{"compound": "monoclinic Sr₂In₂O₂Te₃", "space_group": "C2/m, #12", "method": "r2SCAN meta-GGA", "heat of formation [eV/atom]": -1.6}
{"compound": "TaMoRuPt", "space_group": "Pmmm", "method": "PET-OMAD-S (machine-learned potential)", "shear modulus (VRH average) [GPa]": 134.0, "Hill-averaged Young's modulus [GPa]": 347.8, "Poisson's ratio (Hill)": 0.298, "longitudinal acoustic velocity (polycrystalline average) [km s⁻¹]": 5.429, "polycrystalline transverse sound velocity [km s⁻¹]": 2.913, "Debye characteristic temperature from elastic data [K]": 392.1}
{"compound": "trigonal ordered Ga₀.₅Al₀.₅N", "space_group": "P3m1, #156", "method": "BEEF-vdW", "V/N [Å^3/atom]": 11}
{"compound": "orthorhombic AlBNP", "space_group": "Pmc2₁, #26", "system": "+3% biaxial strain parallel to (100)", "method": "PBE0", "calculated bandgap [eV]": 2.2}
{"compound": "tetragonal Ru₂HfGe₂", "space_group": "I4/mmm, #139", "system": "with the lattice vectors of Co₂HfGe₂", "method": "GGA-PBEsol", "calculated bandgap [eV]": 0.0}
{"compound": "CuInTe2", "space_group": "I-42d", "method": "CHGNet 0.3.0 (machine-learned potential)", "lowest zone-center optical phonon frequency (negative if imaginary) [cm⁻¹]": 16.37}
{"compound": "tetragonal Ta₅Pd₂", "space_group": "I4/mmm, #139", "system": "+1.6% biaxial strain parallel to (001)", "method": "EAM (force field)", "V/N [Å^3/atom]": 18}
{"compound": "monoclinic SnSe₂", "space_group": "P2₁, #4", "method": "GGA-PBEsol", "lowest zone-center optical phonon frequency (negative if imaginary) [cm⁻¹]": 27.44}
{"compound": "TiAuIn", "space_group": "F-43m", "method": "DFT-LDA", "V/N [Å^3/atom]": 20}
{"compound": "tetragonal B₇NP₆", "space_group": "I4̄m2, #119", "method": "GW (G0W0@PBEsol)", "calculated bandgap [eV]": 1.1}
{"compound": "rhombohedral Fe₇Ni", "space_group": "R3̄m, #166", "method": "SevenNet-l3i5 (machine-learned potential)", "second-order elastic constant C44 [GPa]": 49.65, "Poisson's ratio (Hill)": 0.318, "longitudinal acoustic velocity (polycrystalline average) [km s⁻¹]": 5.502, "polycrystalline transverse sound velocity [km s⁻¹]": 2.840, "Debye characteristic temperature from elastic data [K]": 415.6}
{"compound": "monoclinic TaNbVSi₆", "space_group": "P2, #3", "method": "AM05", "N(E) within ~0.2 eV of EF [states/eV per atom]": 0.432}
{"compound": "ZnTiF6", "space_group": "Fm-3m", "method": "PBEsol+U", "V/N [Å^3/atom]": 15}
{"compound": "pyrite-type GeN2", "space_group": "Pa-3", "method": "WC", "V/N [Å^3/atom]": 9}
{"compound": "BaCaZn", "space_group": "I4mm", "method": "r2SCAN meta-GGA", "a-axis length [angstrom]": 3.916, "c-axis length [angstrom]": 14.16, "ρ [g/cm³]": 3.713, "⟨dNN⟩ [angstrom]": 3.283}
{"compound": "tetragonal Ga₄AlN₄As", "space_group": "I4̄m2, #119", "system": "under an applied pressure of 10 GPa", "method": "GGA-PBEsol", "remark": "without LO-TO splitting", "ω_max(Γ) [cm⁻¹]": 696}